| crystal | space group | system | theory | remark | result |
|---|---|---|---|---|---|
| PtSe | P42/m | (101) surface, 9.6 Å film | DFT-r2SCAN | - | ionization energy 5.47 eV |
| Hf2NiGeSi | C2/m | - | DFT-r2SCAN | - | density of states within about 0.2 eV of the Fermi level 0.497 states/eV per atom |
| BaZnAlSi2 | I-4m2 | neutral missing Si atom (VSi), 25-atom supercell, referenced to the pure elements | DFT-HSE06 | doubtful: it includes the strain energy of another functional's geometry | formation energy 0.97 eV |
| LiCd2AlSe4 | I-4 | neutral missing Se atom (VSe), 40-atom supercell, referenced to the pure elements | DFT-r2SCAN | - | formation energy 3.41 eV |